formula & symmetry & system & functional & remark & result \\
\hline
NH$_{2}$-terminated α-cristobalite SiO$_{2}$(101) surface (4.9 groups per nm²) & - & reaction N-H* + Si2Cl6 → N-Si(SiCl3)Cl2* + HCl (first ligand exchange; SiCl3 = trichlorosilyl), periodic surface cell, 1.63 nm² & rev-vdW-DF2//r2SCAN+rVV10 & r2SCAN+rVV10 missed its lab check on barriers; a higher saddle may lie on the way; the surface is metastable, as it has a lower form & transition-state energy relative to the adsorbed state 0.36 eV; apparent barrier referenced to separated reactants -0.43 eV; reverse activation energy from the adsorbed products 0.19 eV; ΔE‡_overall, largest rise from any state to a subsequent one, desorption step included 0.65 eV \\
a single Co adatom on Cu(100) with Ni in a quarter of its top layer & - & - & transition-state theory on RPBE with r2SCAN+rVV10's prefactor & not checked against measurements; the added element's arrangement is assumed; the prefactor is assumed, and may be tenfold off & surface exchange rate per path for the adatom at 25 °C 1.1 s⁻¹; surface exchange rate per path for the adatom at 100 °C 360 s⁻¹; surface exchange rate per path for the adatom at 250 °C 270000 s⁻¹; surface exchange rate per path for the adatom at 400 °C 1.1e+07 s⁻¹ \\
β-Si$_{3}$N$_{4}$(0001) covered with NH$_{2}$ (6.0 nm⁻²) and NH (6.0 nm⁻²) & - & band of the umbrella of CH3 bonded to Si (2 modes per cell) at the reacting site after the step N-H* + SiMe3(NMe2) → N-SiMe2(NMe2)* + CH4, supercell cross-section 1.5 nm² & r2SCAN+rVV10 & such values missed their lab check in r2SCAN+rVV10; the product may have lower forms & ν̃_harm of the band's lowest-wavenumber component 1257 cm-1; upper end of the band's harmonic frequency range 1266 cm-1; ω$_{harm}$ for an E-field along the surface normal 1257 cm-1; harmonic frequency for in-plane polarization 1266 cm-1 \\
amorphous InGaZnO_x (In/Ga/Zn molar ratio 3/1/2) & - & O atom (bonded to 2 In and 2 Zn at 1.95 to 2.20 Å), defect-free, melt-quenched sample 3 & r²SCAN & such values missed their lab check; a learned potential made the glass & ¹⁷O NMR quadrupolar coupling parameter C_Q -1.22 MHz; electric field gradient asymmetry parameter 0.65 \\
InGaZnO4 & P2/m & Mn on Ga's site, with its cations ordered, net spin 2 μB at charge +2 and 3 μB at charge +1 & DD-r2SCAN & - & ε(2+/+) − E$_{v}$ 0.46 eV; E$_{c}$ − ε(2+/+) 3.63 eV \\
reaction cyclo[C(CH3)(O)CHCHCHCH]* → (MeCp)* + O* on Rh(111) & - & - & RPBE//rev-vdW-DF2 & - & activation energy from the adsorbed reactant 0.56 eV \\
atomic Cl adsorbed on bare Si(111), with adatoms and rest atoms (2×2) & - & coverage of 0.65 × 10¹⁴ cm⁻² & RPBE-D3//r2SCAN+rVV10 & the same calculation in r2SCAN+rVV10 missed its lab check; the gap nearly closes, so it's sensitive to the cell and method & energy of adsorption, negative when adsorption is favorable -3.74 eV; adsorption energy relative to ½ Cl$_{2}$ -2.44 eV \\
clean RuAl(110) surface & - & O atom (bonded to C, and to Al of the surface; accepting an H bond from O) of intact adsorbed acetylacetone (enol), coverage 1.00 × 10¹⁴ cm⁻² & RPBE ΔSCF on r2SCAN+rVV10 geometries & its lab check passed, but had no case like this & binding energy of the O 1s photoemission line (zero at the Fermi level, calibrated using one measured line) 530.92 eV \\
bare Mo(110) & - & ordered monolayer of the phosphonic acid C6H7O3P (R-PO(OH)2 → RPO3* + H2, R = phenyl), 3.58 molecules per nm², 1 per cell & BEEF-vdW on rev-vdW-DF2 geometries & not checked against measurements & average reaction energy per adsorbate (uncoated surface and gas as reference, negative = favourable) -3.25 eV; bare-surface work function Φ$_{0}$ 4.79 eV \\
LuSi & Cmcm & lutetium vacancy & PBEsol + dilute-defect thermodynamics with r2SCAN vibrations & the same calculation in r2SCAN missed its lab check on diffusion in compounds & base-10 logarithm of the equilibrium number of defects per lattice site at 400 °C in the stoichiometric compound -16.3; lg c$_{d}$ at thermal equilibrium, 400 °C, +0.2 at.% Lu off stoichiometry, c$_{d}$ per lattice site -30.1; lg c$_{d}$ at thermal equilibrium, 400 °C, +0.2 at.% Si off stoichiometry, c$_{d}$ per lattice site -9.0 \\
decomposition of adsorbed CHC to adsorbed CH and adsorbed atomic carbon on Co/Si-terminated CoSi(100) & - & - & harmonic transition-state theory on r2SCAN+rVV10//rev-vdW-DF2 & the same calculation in rev-vdW-DF2 missed its lab check on barriers; the surface itself rearranges; the slab's lower magnetic state isn't used & log10 of the reverse rate coefficient in s⁻¹ per surface site at 300 °C, for unit coverages of the reacting species 4.9 \\
amorphous InGaZnO_x (In/Ga/Zn molar ratio 1/1/4) & - & O atom (bonded to 4 Zn; 3.22 Å from the defect) at interstitial H (charge -1; as H on metal; nearest metals Zn at 1.6 Å, Zn at 1.8 Å, In at 2.9 Å, Zn at 3.0 Å and In at 3.3 Å) & r²SCAN & not checked against measurements; a learned potential made the glass; usually not the lowest form at this charge; without the cell's charged background, about 0.2 eV higher per unit of positive charge; with the core hole its sign may differ & O 1s BE shift (initial state only) vs. mean O BE of the defect-free film -0.25 eV; initial-state O 1s core-level binding energy shift relative to the same atom in the defect-free structure 0.05 eV \\
N_O in amorphous In-Ga oxide (In:Ga = 1:2) & - & - & HSE06 (relaxed in HSE06) & a learned potential made the glass; not checked against measurements, and a related check on crystals missed & standard deviation over sites of the effective correlation energy U 0.99 eV \\
amorphous In-Ga oxide (In:Ga = 3:1) & - & O atom (bonded to 3 In and 1 Ga at 1.83 to 2.55 Å), defect-free, quenched sample 1 & LAK on r2SCAN geometries & such values missed their lab check; a learned potential made the glass & ¹⁷O NMR quadrupolar coupling parameter C_Q 1.97 MHz \\
a free-standing (101) film of 5 cation layers cut from polar orthorhombic (Pca21) HfO2 & - & polar axis c, bare & r2SCAN+rVV10 & not checked against measurements; it may have no barrier to the lower form; only metastable; the k-mesh can miss a band edge & electron affinity from the bulk CBM at the positive polar surface 1.27 eV; electron affinity from the bulk CBM at the negative polar surface 2.47 eV \\
the reaction WBr5* + SiH3* → WBr4* + SiH3Br* on Si-terminated tetragonal WSi2(112) & - & - & rev-vdW-DF2 & further bonds break past the saddle & W-Br bond length in the transition state (breaking bond) 3.35 Å; bromine-silicon distance in the activated complex (bond being formed) 3.49 Å; ν$_{imag}$ of the transition state (magnitude, slab frozen) 38 cm-1; total net Bader charge of the adsorbed species in the TS geometry -1.75 e; ZPE(TS) − ZPE(reactant state) -0.01 eV \\
single interstitial Co atom in a-GeSe$_{2}$ & - & charge state +1, E$_{F}$ at midgap, averaged over the lowest-energy site of each cell & r2SCAN+rVV10 on r2SCAN geometries & not checked against measurements; a learned potential made the glass; the guest binds to a flaw of the glass in some cells; the glass settled further in some cells & solution energy relative to bulk Co 0.27 eV; solution energy referenced to the isolated Co atom -4.62 eV \\
rock-salt AlN co-doped with 25 at.% Zn and 25 at.% Hf (cation basis) & - & stress-free, Al$_{24}$Zn$_{12}$Hf$_{12}$N$_{48}$ SQS supercell, one configuration & r2SCAN+rVV10 & this method missed its lab check & energy relative to the wurtzite-type (B4) structure 185.6 meV per formula unit \\
a free-standing (100) film of 6 cation layers cut from antipolar orthorhombic (Pbca) ZrO2 & - & indexed on a 10.1 × 5.3 × 5.1 Å cell, with 1 HF taken up on each face per 27 Å² cell & one-shot HSE06 on r2SCAN+rVV10 orbitals and geometries & not checked against measurements; sensitive to the arrangement of H & ionization potential change ΔI compared with the bare slab (bulk valence band top to vacuum level, both faces averaged) 0.55 eV \\
amorphous InGaZnO_x (In/Ga/Zn molar ratio 1/3/2) & - & O atom (bonded to 2 Ga and 1 Zn; 2.44 Å from the defect) at an O vacancy (charge +2; the missing O was bonded to 2 In, 1 Ga and 1 Zn; nearest metals In at 2.1 Å, Ga at 2.2 Å, Zn at 2.5 Å, Zn at 3.6 Å and In at 3.6 Å) & r²SCAN & not checked against measurements; a learned potential made the glass; without the cell's charged background, about 0.2 eV higher per unit of positive charge; with the core hole its sign may differ & O 1s BE shift (initial state only) vs. mean O BE of the defect-free film 0.23 eV; initial-state O 1s core-level binding energy shift relative to the same atom in the defect-free structure 0.51 eV \\
ordered In$_{0.75}$Al$_{0.25}$As & P$\bar{4}$3m & interstitial sodium atom, ordered structure, atoms exchanged with the bulk elements & rev-vdW-DF2 with HSE06 band edges & a lower state may be missing; not checked against measurements & E$_{form}$ (E$_{F}$ at midgap) -0.12 eV; favored charge state for the Fermi level at the gap center 1 e \\
near-interfacial H_i defect in an a-HfO$_{2}$/a-SiO$_{2}$ stack & - & host a-HfO$_{2}$, depth from interface 2: 4.0 Å, bonded neighbors: 1 O at q = +1, 3 Hf at q = -1 & HSE & one site in one model; the H stays a proton, with its electrons on the stack's own atoms & total spin magnetization in charge state 0 1 μ_B; nearest-neighbor distance of the H atom, to O, charge state 0 0.971 Å; atomic charge of H in the intrinsic atomic orbital basis, charge state 0 0.39 e; largest atomic Hirshfeld spin population, on Hf, charge state 0 0.49 μ_B \\
interstitial H in amorphous In-Zn oxide (In:Zn = 1:3) & - & mean over sites & DD-PBE0 + transition-state theory with r2SCAN prefactors & a learned potential made the glass; not checked against measurements; in r2SCAN it would probably ionise first at some sites; a larger cell would probably lower r2SCAN's barrier at some sites & log10 hopping rate [s⁻¹], easiest (lowest-E$_{a}$) H hop among metals, charge -1, 100 °C 3.7; log10 hopping rate [s⁻¹], easiest (lowest-E$_{a}$) H hop among metals, charge -1, 250 °C 6.4; log10 hopping rate [s⁻¹], easiest (lowest-E$_{a}$) H hop among metals, charge -1, 400 °C 7.8 \\
the reaction 3 Rh(CH2CHCH2)(CO)2(g) + 4/3 Si3H8(g) → Rh3Si4(s) + 3 CH3CHCH2(g) + 6 CO(g) + 23/6 H2(g) & - & - & rev-vdW-DF2 & this method missed its lab check, putting depositions too far uphill & reaction energy without zero-point or thermal corrections -3.88 eV; ΔG$_{rxn}$ (200 °C, each gas at 1 bar) -8.98 eV; ΔG$_{rxn}$ (300 °C, each gas at 1 bar) -9.99 eV; ΔG$_{rxn}$ (400 °C, each gas at 1 bar) -10.98 eV \\
(La, F)-codoped Pbcn Hf$_{0.5}$Zr$_{0.5}$O$_{2}$ with 6.25% of the cations replaced by La and 3.12% of the anions by F & - & stress-free, Hf$_{15}$Zr$_{15}$La$_{2}$O$_{62}$F$_{2}$ SQS supercell, one configuration & GGA-PBEsol & not checked against measurements & energy referenced to the polar Pca21 structure 74.6 meV per formula unit \\
2H-MoS$_{2}$ & - & bromine-for-sulfur substitution & r2SCAN+rVV10 & the spin is unsure & number of unpaired electrons per defect of charge +1 0.0; number of unpaired electrons per defect of charge 0 1; number of unpaired electrons per defect of charge -1 2; Br local moment for q = 0 (PAW sphere) 0.07 μ_B; Br local moment for q = -1 (PAW sphere) 0.10 μ_B \\
an O vacancy near the interface of amorphous Al2O3 on amorphous InGaZn4O7 & - & 3.9 Å into the amorphous Al2O3 from interface 2, at a site bonded to 4 Al & HSE & one site in one model & total spin magnetization in charge state +1 1 μ_B; smallest Al-Al interatomic distance across the vacant site (charge state +1) 2.79 Å; largest atomic Hirshfeld spin population, on Al, charge state +1 0.27 μ_B \\
interstitial H in amorphous In-Ga-Zn oxide (In:Ga:Zn = 10:1:1) & - & 177-atom sample no. 5 & DD-PBE0 & a learned potential made the glass; not checked against measurements & depth of the (+1/-1) level below the conduction band edge with each charge state at its most stable site and only the hydride counted at -1 -1.09 eV; E$_{C}$ − ε(+1/-1) with each charge state at its lowest-energy site -0.73 eV \\
aqueous conversion of [HfCl(OH)(H2O)6]²⁺ (dodecahedral, singlet) to [HfCl(OH)(H2O)5]²⁺ (pentagonal bipyramidal, singlet) & - & H₂O(l) used to balance the equation & ωB97M-V/SMD//B3LYP-D4 with 12 explicit outer waters and a learned potential's vibrations & not checked against measurements; unsure by about 10 kJ/mol & standard Gibbs energy change (ΔG°, 25 °C) 2.0 kJ mol⁻¹ \\
SiC & P6$_{3}$mc & phosphorus replacing silicon at the carbon-core 90° Shockley partial basal dislocation, 4H polytype, Burgers vector 1/3⟨1-100⟩, line along ⟨11-20⟩, glide plane (0001), core structure: glide set, with the double-period reconstruction, one defect per 12.3 Å of line & dielectric-dependent r2SCAN hybrid on r2SCAN geometries & the same calculation in r2SCAN missed its lab check in Si & E$_{b}$ to the dislocation (q = +1, E$_{b}$ > 0 attractive) 0.35 eV \\
hydrogenated amorphous silicon, with 10% H (modelled as H12Si108) & - & reaction Si-Si + H2 → Si-H + H-Si of one molecule with one Si-Si bond, at one 2.37 Å bond picked for a low transition state, with the attacked Si bonded to 4 Si, and the leaving Si to 4 Si at angles of 84°, 121° and 131° to the bond & r2SCAN on r2SCAN+rVV10 geometries & barely checked against measurements; a learned potential made the glass; other bonds change too; probably about 0.2 eV too low, to judge by coupled cluster on molecules; the highest of 2 saddles; a higher saddle may lie on the way & energy barrier relative to the most stable pre-reaction complex at the bond 0.83 eV \\
non-crystalline In-Zn oxide of metal composition In:Zn = 5:1 & - & O atom (bonded to 4 In at 2.10 to 2.37 Å), defect-free, melt-quenched sample 2 & r²SCAN & such values missed their lab check; a learned potential made the glass & ¹⁷O NMR quadrupolar coupling parameter C_Q 2.83 MHz; electric field gradient asymmetry parameter 0.34 \\